DFT results

- AlZn₂MgLa₄ [#166]: DFT (r2SCAN) bare plasma frequency ωpl 3.16 eV, rms Fermi velocity ⟨v_F²⟩^(1/2) 3.09 ×10⁵ m/s, ρ·λ 17.2 ×10⁻¹⁶ Ω m², minimum unscreened plasma frequency 2.99 eV, largest principal value of ωp 3.23 eV, ρ0λ along the best axis 16.3 ×10⁻¹⁶ Ω m²
- Sn₄Ag₃PdBa₂ [#115]: DFT (r2SCAN) bare plasma frequency ωpl 4.56 eV, rms Fermi velocity ⟨v_F²⟩^(1/2) 6.76 ×10⁵ m/s, ρ·λ 16.9 ×10⁻¹⁶ Ω m², minimum unscreened plasma frequency 2.37 eV, largest principal value of ωp 5.33 eV, ρ0λ along the best axis 12.6 ×10⁻¹⁶ Ω m²
- GaCu₃Pt₄ [#139]: DFT (r2SCAN) bare plasma frequency ωpl 5.45 eV, rms Fermi velocity ⟨v_F²⟩^(1/2) 6.54 ×10⁵ m/s, ρ·λ 11.6 ×10⁻¹⁶ Ω m², minimum unscreened plasma frequency 5.34 eV, largest principal value of ωp 5.67 eV, ρ0λ along the best axis 11.3 ×10⁻¹⁶ Ω m²
- AlIrV₆ [#38]: DFT (r2SCAN) bare plasma frequency ωpl 2.60 eV, rms Fermi velocity ⟨v_F²⟩^(1/2) 2.95 ×10⁵ m/s, ρ·λ 24.3 ×10⁻¹⁶ Ω m², minimum unscreened plasma frequency 2.12 eV, largest principal value of ωp 2.89 eV, ρ0λ along the best axis 19.7 ×10⁻¹⁶ Ω m²
- CoZr₂Sc [#62]: DFT (r2SCAN) bare plasma frequency ωpl 1.62 eV, rms Fermi velocity ⟨v_F²⟩^(1/2) 1.60 ×10⁵ m/s, ρ·λ 32.5 ×10⁻¹⁶ Ω m², minimum unscreened plasma frequency 1.58 eV, largest principal value of ωp 1.69 eV, ρ0λ along the best axis 29.3 ×10⁻¹⁶ Ω m²
- BaAgZn [P63/mmc]: DFT (r2SCAN) bare plasma frequency ωpl 4.72 eV, rms Fermi velocity ⟨v_F²⟩^(1/2) 6.21 ×10⁵ m/s, ρ·λ 14.9 ×10⁻¹⁶ Ω m², minimum unscreened plasma frequency 3.92 eV, largest principal value of ωp 5.07 eV, ρ0λ along the best axis 13.8 ×10⁻¹⁶ Ω m²
- OsTiP [#189]: DFT (r2SCAN) bare plasma frequency ωpl 2.77 eV, rms Fermi velocity ⟨v_F²⟩^(1/2) 2.16 ×10⁵ m/s, ρ·λ 15.6 ×10⁻¹⁶ Ω m², minimum unscreened plasma frequency 1.85 eV, largest principal value of ωp 4.01 eV, ρ0λ along the best axis 7.99 ×10⁻¹⁶ Ω m²
- Rh₈CaSr₃ [#160]: DFT (r2SCAN) bare plasma frequency ωpl 4.17 eV, rms Fermi velocity ⟨v_F²⟩^(1/2) 4.08 ×10⁵ m/s, ρ·λ 14.6 ×10⁻¹⁶ Ω m², minimum unscreened plasma frequency 3.90 eV, largest principal value of ωp 4.29 eV, ρ0λ along the best axis 13.9 ×10⁻¹⁶ Ω m²
- BiZr₂ [#63]: DFT (r2SCAN) bare plasma frequency ωpl 3.04 eV, rms Fermi velocity ⟨v_F²⟩^(1/2) 3.45 ×10⁵ m/s, ρ·λ 20.0 ×10⁻¹⁶ Ω m², minimum unscreened plasma frequency 2.93 eV, largest principal value of ωp 3.11 eV, ρ0λ along the best axis 17.8 ×10⁻¹⁶ Ω m²
- IrTi₂S₆ [#12]: r2SCAN+rVV10 bare plasma frequency ωpl 1.85 eV, rms Fermi velocity ⟨v_F²⟩^(1/2) 3.14 ×10⁵ m/s, ρ·λ 48.9 ×10⁻¹⁶ Ω m², minimum unscreened plasma frequency 0.25 eV, largest principal value of ωp 3.12 eV, ρ0λ along the best axis 17.5 ×10⁻¹⁶ Ω m²
- Rh₄ScY₃ [#123]: DFT (r2SCAN) bare plasma frequency ωpl 4.57 eV, rms Fermi velocity ⟨v_F²⟩^(1/2) 6.16 ×10⁵ m/s, ρ·λ 15.7 ×10⁻¹⁶ Ω m², minimum unscreened plasma frequency 4.37 eV, largest principal value of ωp 4.96 eV, ρ0λ along the best axis 13.9 ×10⁻¹⁶ Ω m²
- filled skutterudite Ru₄SrAs₁₂: DFT (r2SCAN) bare plasma frequency ωpl 1.55 eV, rms Fermi velocity ⟨v_F²⟩^(1/2) 2.87 ×10⁵ m/s, ρ·λ 65.8 ×10⁻¹⁶ Ω m²
- Zn₄Cu₄Hf [#139]: DFT (r2SCAN) bare plasma frequency ωpl 5.49 eV, rms Fermi velocity ⟨v_F²⟩^(1/2) 7.34 ×10⁵ m/s, ρ·λ 12.5 ×10⁻¹⁶ Ω m², minimum unscreened plasma frequency 4.27 eV, largest principal value of ωp 7.34 eV, ρ0λ along the best axis 7.59 ×10⁻¹⁶ Ω m²
- Al₈Au₃Ca₃ [#12]: DFT (r2SCAN) bare plasma frequency ωpl 3.99 eV, rms Fermi velocity ⟨v_F²⟩^(1/2) 6.37 ×10⁵ m/s, ρ·λ 20.7 ×10⁻¹⁶ Ω m², minimum unscreened plasma frequency 3.29 eV, largest principal value of ωp 4.94 eV, ρ0λ along the best axis 13.6 ×10⁻¹⁶ Ω m²
- CaPdCuAl [R3m]: DFT (r2SCAN) bare plasma frequency ωpl 6.34 eV, rms Fermi velocity ⟨v_F²⟩^(1/2) 7.88 ×10⁵ m/s, ρ·λ 10.6 ×10⁻¹⁶ Ω m², minimum unscreened plasma frequency 3.95 eV, largest principal value of ωp 7.25 eV, ρ0λ along the best axis 8.45 ×10⁻¹⁶ Ω m²
- GaAu₂Cu₂ [#36]: DFT (r2SCAN) bare plasma frequency ωpl 5.93 eV, rms Fermi velocity ⟨v_F²⟩^(1/2) 8.43 ×10⁵ m/s, ρ·λ 12.3 ×10⁻¹⁶ Ω m², minimum unscreened plasma frequency 4.72 eV, largest principal value of ωp 6.46 eV, ρ0λ along the best axis 10.1 ×10⁻¹⁶ Ω m²